GFN1-xTB (tight binding) gives a sheet of BN (ε_biax = +0.8% in plane) a strain energy Es of 3.887 meV atom⁻¹ and an average in-plane stress σ2D (+ tensile, − compressive) of 2.813 N/m.